Computed values

Compound, System, Theory, Remark, Result
"thermal ALD of rhodium on Rh(111) with [RhCl(CO)2]2 as the precursor, followed by O2 and then NH3", "doses: 10 Pa for 2 s then 100 Pa for 10 s then 100 Pa for 10 s, with 5 s purges", a mean-field microkinetic model on optB88-vdW//rev-vdW-DF2 (worse than guessing on published processes), "this model missed its lab check; depends on steps whose barriers are unknown; the model has no sink for the precursor's carbon, so any that stays limits growth; self-limited growth; growth may be false, as it's under a layer whose volatility is assumed", net Rh growth per cycle at 200 °C 0.33 atoms/nm²
"thermal atomic layer deposition of RhSi from Rh(CH2CHCH2)3 and then Si2H6 on the silicon-terminated RhSi(011) surface (MnP structure, b < a < c)", "doses: 10 Pa for 2 s then 100 Pa for 10 s, with 5 s purges", a mean-field microkinetic model on r2SCAN+rVV10//rev-vdW-DF2 (worse than guessing on published processes), "this model missed its lab check; growth from the precursor alone may be false; the precursor already loosens a ligand as it lands; the model has no sink for the precursor's carbon, so any that stays limits growth; no growth of RhSi, with solid SiC favoured; that may be false, as this functional puts deposition too far uphill", net Rh growth per cycle at 100 °C 0.13 atoms/nm²; net Si growth per cycle at 100 °C 0.17 atoms/nm²